Calculated properties

* Ta4Ge3P [C2]: OFR2 DOS within ~0.4 eV of E_F 0.691 states/eV per atom
* Y6C2NO3 [C2/m]: LDA DOS within ~0.4 eV of E_F 0.140 states/eV per atom
* intermetallic TaNb2W3 [P4/mmm]: TPSS DOS within ~0.4 eV of E_F 0.720 states/eV per atom
* ordered Ti2BiSb2.5As0.5 [Amm2]: PBEsol DOS within ~0.4 eV of E_F 0.457 states/eV per atom, polycrystalline shear modulus in the Voigt-Reuss-Hill approximation 55.66 GPa, aggregate Young's modulus Y (VRH) 140.3 GPa, highest Γ-point phonon frequency of the simulation cell 281.0 cm-1, Ti2BiSb3–Ti2BiAs3 mixing energy (Fmm2 endmembers as reference) 10.12 meV/atom, Poisson's ratio (Voigt–Reuss–Hill average) 0.260